First-principles data

Within PBE, CrN (space group I4/mmm, no. 139) (-2.4% biaxial strain in the (001) plane) is found to have a net spin moment of 0.00 Bohr magnetons per atom.
Within PBEsol, IrNiCu (space group P3m1, no. 156) is found to have a net spin moment of 0.19 Bohr magnetons per atom.
Within PBE+U, Ag₃V₂SbO₆ (space group C2/m, no. 12) is found to have a net spin moment of 0.00 Bohr magnetons per atom.
AlVTe₄ (space group P6̄m2, no. 187) was studied in PBE+D3(BJ), where its net spin moment equals 0.15 Bohr magnetons per atom.
Co3Cu (space group C2/m) was studied in PBEsol, where its net spin moment equals 1.23 Bohr magnetons per atom.
Within PBE+U, Rb₄NiCr₂O₆ (space group C2/m, no. 12) is found to have a net spin moment of 0.00 Bohr magnetons per atom.
Fe₂GeC₄ (space group Fd3̄m, no. 227) was studied in optB88-vdW, where its net spin moment equals 0.36 Bohr magnetons per atom.
Within PBE, CoCu₃ (space group Pmmm, no. 47) is found to have a net spin moment of 0.40 Bohr magnetons per atom.
Within r2SCAN, Sr2CoSe3O9 (space group P-1) is found to have a net spin moment of 0.00 Bohr magnetons per atom.
Fe₃NiO₄ (space group Pmmm, no. 47) (-2% biaxial strain in the (001) plane) was studied in PBEsol (remark: doubtful), where its net spin moment equals 1.73 Bohr magnetons per atom.
Mo₂MnSi (space group Fm3̄m, no. 225) was studied in PBEsol (remark: not the ground state), where its net spin moment equals 0.38 Bohr magnetons per atom.
Ti₄NiAl₁₁ (space group P4mm, no. 99) was studied in PBE, where its net spin moment equals 0.05 Bohr magnetons per atom.
Ni2ZrGeN4 (space group Cm) (on the lattice of Pb2ZrGeN4) was studied in PBEsol, where its net spin moment equals 0.05 Bohr magnetons per atom.
Within optB86b-vdW, V₃PdZn₈ (space group P4/mmm, no. 123) (remark: not the ground state; doubtful) is found to have a net spin moment of 0.05 Bohr magnetons per atom.
Within PBEsol+D3(BJ), CuIn₂GeO₆ (space group P6̄m2, no. 187) (+1.5% biaxial strain in the (11-20) plane) is found to have a net spin moment of 0.10 Bohr magnetons per atom.
Within PBEsol, Cu2CoGa (space group Fm-3m) is found to have a net spin moment of 0.16 Bohr magnetons per atom.
Within rev-vdW-DF2, MoReSe4 (space group P-6m2) is found to have a net spin moment of 0.06 Bohr magnetons per atom.
Ca₂MgMn₃ (space group Ama2, no. 40) was studied in PBE, where its net spin moment equals 0.00 Bohr magnetons per atom.
MgCdCu₂O₄ (space group Pm, no. 6) was studied in PBEsol, where its net spin moment equals 0.15 Bohr magnetons per atom.
Within PBE, full-Heusler MnNi₂Ge is found to have a net spin moment of 0.98 Bohr magnetons per atom.
Within PBE, Mn₈Pd₄B (space group Fd3̄m, no. 227) is found to have a net spin moment of 2.43 Bohr magnetons per atom.
Within PBE, Li₂NaCrF₆ (space group Fm3̄m, no. 225) is found to have a net spin moment of 0.30 Bohr magnetons per atom.
Sr2HfMnO6 (space group P4/mmm) (+4.5% uniaxial strain along [100], other dimensions held) was studied in PBEsol (remark: not the ground state), where its net spin moment equals 0.30 Bohr magnetons per atom.
Within LDA, CuZn₃O₄ (space group C2/m, no. 12) is found to have a net spin moment of 0.11 Bohr magnetons per atom.
Within PBEsol, Ni is found to have a net spin moment of 0.66 Bohr magnetons per atom. Experimentally, Ni (Fm-3m) has a saturation moment per atom of 0.6 μB (bulk value).
Within PBE+U, GdRuB₄ (space group Pbam, no. 55) is found to have a net spin moment of 1.17 Bohr magnetons per atom.
Ba₂FeNbO₆ (space group P4/mmm, no. 123) was studied in HSE03 (remark: not the ground state), where its net spin moment equals 0.50 Bohr magnetons per atom.
Within WC, rutile CoF₂ is found to have a net spin moment of 0.00 Bohr magnetons per atom.
Within PBEsol, PdNi (space group R3̄m, no. 166) is found to have a net spin moment of 0.54 Bohr magnetons per atom.
Within PBE, CoAg (space group R3̄m, no. 166) is found to have a net spin moment of 0.87 Bohr magnetons per atom.
Within PBE, Fe₃ZnC (space group Pm3̄m, no. 221) (+0.8% biaxial strain in the (001) plane) is found to have a net spin moment of 0.83 Bohr magnetons per atom.
CoAg₃ (space group P6̄m2, no. 187) was studied in PBE, where its net spin moment equals 0.45 Bohr magnetons per atom.